First-principles data

We ran RPBE on Sb ad-cluster of 6 atoms on Ir(111) (unreacted with the surface) (remark: the same calculation in r2SCAN+rVV10 missed its lab check; a larger cell may hold a lower, longer shape) and found that its energy of the heaped or upright form less the flat-lying form is 2.72 eV. When a 2-atom Sb cluster on bare β-Si3N4(0001) (unreacted with the surface) is calculated with HSE06+D3(BJ)//r²SCAN+rVV10 (remark: the same calculation in r2SCAN+rVV10 missed its lab check; the surface is metastable, as it has a lower form), the energy of the heaped or upright form less the flat-lying form is 3.50 eV.